compound	space group	system	method	remark	result
GaInO₄Zn	No. 10	oxygen-tungsten pair (Oᵢ–W_In), Ga and Zn ordered in rows, charge +1, on the In site with 6 O at 2.17 to 2.23 Å, atom: In with 5 O at 2.08 to 2.28 Å, 2.1 Å from the defect	r2SCAN	-	ground-state Bader charge of In 1.90 e; change in In Bader charge relative to the perfect crystal -0.04 e
In at an Ta site in a-Ta₄N₅	-	mean over sites	r2SCAN	a learned potential made the glass	atoms-in-molecules (AIM) charge on In 1.31 e; Bader volume of In 14.3 Å³; In magnetic moment 0.0 μ_B; distance between In and the closest atom 2.13 angstrom
(101)-oriented α-cristobalite SiO₂ with a single-silanol surface concentration of 4.9 × 10¹⁴ cm⁻²	-	In atom (in C5H14InO; bonded to 2 C and O, and to O of the surface) of reacted InMe2(OiPr) (turned into C5H14InO (with H from the slab, on O)), coverage 0.61 per nm²	r2SCAN on r2SCAN+rVV10 geometries	other products may be lower	ground-state Bader charge of In 1.42 e; Q_Bader of In (final state, incl. core-hole charge) 1.83 e; core-hole-induced increase in the adsorbate's Bader electron count (overestimates CT) 0.14
zinc-blende InP	No. 216	hydrogen-vacancy pair (Hᵢ–V_P), charge 0, atom: In with 3 P at 2.59 to 2.72 Å and 1 In at 3.07 Å, 2.2 Å from the defect	r2SCAN	the vacancy's electrons may be shared out unevenly	ground-state Bader charge of In 0.58 e; change in In Bader charge relative to the perfect crystal -0.24 e
bixbyite In₂O₃	No. 206	lithium substitutional on indium, charge 0, on the In site with 6 O at 2.13 to 2.23 Å, atom: In with 5 O at 2.09 to 2.21 Å, 3.4 Å from the defect	r2SCAN	-	ground-state Bader charge of In 1.88 e; change in In Bader charge relative to the perfect crystal -0.05 e
bare Rh(111)	-	In atom (in ClIn; bonded to Cl, and to 3 Rh of the surface) of reacted InCl3 (split into ClIn (on Rh) and 2 × Cl (on Rh)), coverage 1.01 per nm²	r2SCAN on r2SCAN+rVV10 geometries	other products may be lower	ground-state Bader charge of In 0.94 e; Q_Bader of In (final state, incl. core-hole charge) 0.97 e; core-hole-induced increase in the adsorbate's Bader electron count (overestimates CT) 0.96
In at an Ta site in a-Ta₃₆Si₁₄N₅₀	-	mean over sites	r2SCAN	a learned potential made the glass	atoms-in-molecules (AIM) charge on In 1.01 e; Bader volume of In 14.0 Å³; In magnetic moment 0.0 μ_B; distance between In and the closest atom 2.21 angstrom
AlP	No. 216	In on Al's site at the intrinsic stacking fault on (111), charge 0	r2SCAN (VASP)	-	QTAIM charge of In in the site adjacent to the fault plane 0.9 e; closest indium–phosphorus contact at the position nearest the plane of the fault 2.519 angstrom; In off-site displacement (site nearest the fault plane) 0.01 angstrom; indium Bader net charge away from the fault (bulk-like site) 0.9 e; d_min(In–P) far from the fault 2.515 angstrom; In off-site displacement (far from the fault plane) 0.00 angstrom
one In atom on free-standing pristine graphene	-	where it lands	r2SCAN+rVV10	-	atoms-in-molecules (AIM) charge on In 0.71 e; nearest-neighbour In–C distance 2.79 angstrom
CuAu-I ordered In₀.₅Ga₀.₅As	No. 115	hydrogen-silicon pair (Hᵢ–Si_Ga), In and Ga in alternate (001) planes (the real alloy is mostly random), charge 0	r2SCAN	-	average partial charge from Bader analysis of 2 indium atoms 4.4 Å away from the defect center 0.71 e; average partial charge from Bader analysis of 2 gallium atoms 4.5 Å away from the defect center 0.68 e; average partial charge from Bader analysis of 2 indium atoms 4.5 Å away from the defect center 0.71 e; Bader charge of one Ga atom 5.4 Å from the defect center 0.66 e
O-terminated TiN(111) (1 ML of O on the sites of the next N layer, with H on one third of the O atoms)	-	In atom (bonded to 3 C, and to O of the surface) of intact adsorbed InMe3, coverage 1.08 per nm²	r2SCAN on r2SCAN+rVV10 geometries	an idealized termination; the hole is probably overscreened in this small cell	Q_Bader of In (final state, incl. core-hole charge) 1.64 e; core-hole-induced increase in the adsorbate's Bader electron count (overestimates CT) 0.35
Ag	No. 225	In on Ag's site at the top of the slip by 1/6[11-2] on (111)	r2SCAN	-	QTAIM charge of In in the site adjacent to the fault plane 0.45 e; nearest-neighbour distance of In at the site closest to the fault plane 2.863 angstrom; indium Bader net charge away from the fault (bulk-like site) 0.46 e; In nearest-neighbour distance far from the fault plane 2.924 angstrom; ΔV_rel at a site remote from the fault plane 4.2 Å³
amorphous silicon oxycarbide with 9% C and without H, containing one interstitial In atom	-	charge +1, mean over cells	r2SCAN	the glass is a bond-switching model	Bader charge of In at the migration saddle point 0.91 e; M_tot at the migration TS 0 μ_B; In nearest-neighbor distance at the top of the migration barrier 2.47 angstrom; network deformation energy of the glass in the activated state of the diffusion hop 0.67 eV
isolated In adatom on free-standing 1H-phase monolayer MoS₂ with one S vacancy in the top surface, strained biaxially by +4% (tensile)	-	where it lands from above	r2SCAN+rVV10	-	atoms-in-molecules (AIM) charge on In 0.49 e; local magnetic moment on the In atom from Hirshfeld partitioning 0.70 μ_B; total spin magnetic moment 3 μ_B; nearest-neighbour In–Mo distance 3.02 angstrom
one In atom on free-standing monolayer 1T-PtS2 with one S vacancy in the upper face	-	where it lands from below	r2SCAN+rVV10	-	atoms-in-molecules (AIM) charge on In 0.71 e; local magnetic moment on the In atom from Hirshfeld partitioning 0.00 μ_B; total spin magnetic moment 1 μ_B; nearest-neighbour In–S distance 2.86 angstrom; nearest-neighbour In–Pt distance 3.24 angstrom
GaP	No. 216	In on Ga's site at the intrinsic stacking fault on (111), charge 0	r2SCAN (VASP)	-	QTAIM charge of In in the site adjacent to the fault plane 0.9 e; closest indium–phosphorus contact at the position nearest the plane of the fault 2.509 angstrom; In off-site displacement (site nearest the fault plane) 0.00 angstrom; indium Bader net charge away from the fault (bulk-like site) 0.9 e; d_min(In–P) far from the fault 2.503 angstrom; In off-site displacement (far from the fault plane) 0.00 angstrom